| Compound | Symmetry | Case | Theory | Remark | Result |
|---|---|---|---|---|---|
| Si (elemental silicon) | - | nearest-neighbor N_Si–V_Si pair, in its lowest form at each charge | HSE | - | charge-state transition level (+/0) referenced to the VBM 0.19 eV; pressure coefficient of the energy separation from the VBM up to the (+1/0) level -35 meV/GPa; pressure coefficient of the (+1/0) transition level relative to the conduction band, as depth below the CBM 17 meV/GPa |
| gaseous BiCl2(NHtBu) | - | - | PBE0-D3(BJ) | - | magnitude of the dipole moment 3.95 D; HOMO level -7.16 eV; theoretical HOMO-LUMO separation 5.44 eV; vibrational zero-point energy 366.9 kJ mol⁻¹; S°_298 462 J/(mol K); ω of the strongest IR band (harmonic) 1250 cm⁻¹ |
| Hf(OH)2F–OHf(OH)3 + H2O (aqueous Hf–O cleavage, HfO2 cluster model) | - | 3 further explicit waters, in pure water, hydrolysis | PBE0-D3(BJ)/SMD//B3LYP-D4 | this method missed its lab check; the metal has fewer neighbors than in many solids, so may react far more easily than its film; the metal may hold too few waters; ωB97M-V's barriers on metals are below measured ones; forms with a further bridge, which can be much lower, were left out | ΔG‡(25 °C, largest rise from reactants or any earlier minimum) 51.0 kJ mol⁻¹; log₁₀(k_TST/s⁻¹) per bond (pure H₂O, 25 °C) 3.9 |
| gas-phase dissociation InMe2(dmp) → InMe2 + dmp | - | dmp: 3-dimethylaminopropyl | ωB97M-V//ωB97X-D3(BJ) | not checked against measurements | BDE(0 K) 3.29 eV |
| elementary step cyclo[CCH(O)CH2CH2CHCH]* + O* -> cyclo[CCH(O)CH2CHCHCH]* + OH* on the Ru(10-11) surface | - | - | harmonic transition-state theory on rev-vdW-DF2 | this method missed its lab check on barriers | log10 of the forward reaction rate per site in s⁻¹ at unit coverages and 200 °C -1.5; log10 of the forward reaction rate per site in s⁻¹ at unit coverages and 300 °C 1.1; log10 of the forward reaction rate per site in s⁻¹ at unit coverages and 400 °C 2.9; log10 of the reverse rate coefficient in s⁻¹ per surface site at 300 °C, for unit coverages of the reacting species 1.8 |
| amorphous InGaZnO4 (a-InGaZnO4) | - | 13 O atoms (those within 4 Å of the defect) at an O vacancy holding one H (charge -1; as H on metal; the missing O was bonded to 1 In and 3 Zn; nearest metals Zn at 1.7 Å, Zn at 1.9 Å, Zn at 2.6 Å, In at 3.1 Å and Ga at 3.3 Å) | r²SCAN | not checked against measurements; a learned potential made the glass; metals trap two of the electrons, and in HSE06 such forms are almost never as stable as charge +1; without the cell's charged background, about 0.2 eV higher per unit of positive charge | mean initial-state chemical shift in O 1s binding energy with respect to the same sites in the defect-free host 0.04 eV |
| N at the asymmetric 52.2° grain boundary (3 -4 0)/(2 -11 10) (Σ75) in fcc Cu | - | lowest arrangement found, 2.09 solute atoms per nm² | LAK + Landauer transport | the same calculation in r2SCAN missed its lab check on pure metals' clean boundaries | impurity-induced excess boundary resistance (resistance × area) 0.215 fΩ m²; RA 0.417 fΩ m²; mean electron reflectance 32.7 %; areal Landauer conductance 0.7849 ×10¹⁵ S/m² |
| GaP (gallium monophosphide) | F-43m | in tension along [100], other stresses relaxed | HSE06 on r2SCAN geometries | the same calculation in r2SCAN missed its lab check; a rough estimate, from a coarse k-mesh | ideal tensile strength estimated at the r2SCAN peak strain 28.5 GPa |